First-principles data

PBE run on MgZnO2 (Cm), +4.5% uniaxial strain along [010] finished: a-axis length = 10.81 Å, unit-cell edge length b = 3.421 Å, lattice constant c = 11.00 Å, density = 4.075 g/cm^3, average distance from each atom to its closest neighbor = 1.996 Å, shortest bond length from O to its first coordination sphere = 1.987 Å
MACE-MPA-0 (machine-learned potential) run on Sr2ZrSnO6 (Fm-3m) finished: atomic volume = 14.3 Å³/atom
MACE-MPA-0 (machine-learned potential) run on Al2RhRu (#123), uniaxially strained by +1% along [110] finished: E_strain = 1.337 meV per atom, uniaxial normal stress (compression negative) = 3.153 GPa
PBE+D3(BJ) run on SiZr2GeO8 (Pmm2) (remark: doubtful) finished: hole effective mass mh* harmonically averaged over directions = 1.336 mₑ
r2SCAN run on NbVTaCN2 (#38), biaxial ε∥ = +1.5%, (010) plane finished: atomic volume = 11.1 Å³/atom
r2SCAN run on SnSiO4 (P321) finished: hole effective mass mh* harmonically averaged over directions = 1.544 mₑ
LDA run on Ru3LaSi2 (#191), biaxial ε∥ = +1.2%, (0001) plane finished: electronic DOS in a window of about ±0.2 eV centered on the Fermi energy = 0.892 states/eV per atom
LDA run on WV3Se4Te4 (P3m1) finished: magnetic moment = 0.20 Bohr magnetons per atom
optB86b-vdW run on Sn3SiO8 (#71), ordered Imm2 structure (remark: doubtful: it includes the strain energy of another functional's geometry) finished: energy relative to the Immm ordering = -0.026 meV per atom
PET-OMat-S (machine-learned potential) run on Pt2Sn2SSe7 (#156) (remark: doubtful: it includes the strain energy of another functional's geometry) finished: enthalpy of formation = -0.34 eV atom⁻¹
PBE run on Ge2Bi2Se2Te3 (Cm) (remark: doubtful: it includes the strain energy of another functional's geometry) finished: enthalpy of formation = -0.15 eV atom⁻¹
SevenNet-l3i5 (machine-learned potential) run on AgCu2Al2 (R3m) finished: enthalpy of formation = -0.09 eV atom⁻¹
LDA run on LiAlSe2 (lithium aluminum selenide) (#166) finished: CBM effective mass = 0.41 mₑ
MACE-MPA-0 (machine-learned potential) run on Al2NiTa (#119), uniaxially strained by -1.5% along [001] finished: E_strain = 1.225 meV per atom, uniaxial normal stress (compression negative) = -1.741 GPa
PET-OMat-S+D3(BJ) (machine-learned potential) run on Hf2ZrS4Se2 (#156) (remark: without LO-TO splitting) finished: highest Γ-point phonon frequency = 336 cm^-1
PBE0@PBE run on Ge2SbAsTe5 (#156), biaxial ε∥ = -0.5%, (0001) plane (remark: doubtful: the step to a band edge, which was taken from another method's bands, may not hold here) finished: computed smallest valence-to-conduction band gap at the same k-point = 0.974 eV
SevenNet-0 (machine-learned potential) run on Hf2Zr4CS5 (P3m1) (remark: doubtful: it relaxed to a cell whose proportions differ from the given one's by over 8%) finished: lowest zone-center optical phonon frequency (negative if imaginary) = 34.98 cm^-1
PBEsol run on GaInCu2O4 (#10) finished: enthalpy of formation = -1.27 eV atom⁻¹
PBEsol run on Zr2SrBaO6 (#123), uniaxially strained by +0.8% along [100] finished: computed smallest valence-to-conduction band gap at the same k-point = 3.450 eV
PET-OMAD-S (machine-learned potential) run on ZrSi2O6 (C222) finished: atomic volume = 17.1 Å³/atom
PBEsol run on PbFCl-type zirconium oxysulfide, +1.5% biaxial strain parallel to (001), zero out-of-plane strain finished: computed band gap Eg = 0.82 eV
PBEsol run on Al3AsSb2 (#156) finished: enthalpy of formation = -0.19 eV atom⁻¹
SevenNet-l3i5+D3(BJ) (machine-learned potential) run on SrCdAsI (Pmm2) (remark: doubtful: it relaxed to a cell whose proportions differ from the given one's by over 8%) finished: lowest zone-center optical phonon frequency (negative if imaginary) = 24.68 cm^-1
PBE run on Pb3SnC2Ge2 (#156) finished: atomic volume = 25.2 Å³/atom